Calculated properties

With RPBE, we obtain for O diffusion along the coincidence interface of Rh(111) with Ta-terminated WC-type TaN(0001) (periodic interface cell with 16:13 surface cells, 13.9° between the lattices, TaN strain 1.5% × 1.5%) (remark: the same calculation in r2SCAN missed its lab check; an idealized interface) an energy of the substitutional O above the most stable state of O there of 1.26 eV and an energy of the interstitial O above the most stable state of O there of 0.00 eV. With rev-vdW-DF2//r2SCAN+rVV10, we obtain for an inhibitor layer of benzaldehyde (bound by benzaldehyde → benzaldehyde*) on amorphous HfO2 with 6.7 OH per nm² (1.19 nm² cell) (remark: r2SCAN+rVV10 missed its lab check on layers' densities and losses; one more molecule would fit; one patch of a glass that a learned potential made; this layer may not form) a saturation coverage (until sites run out or further molecules gain over 0.5 eV less than the first) of 1.7 molecules per nm².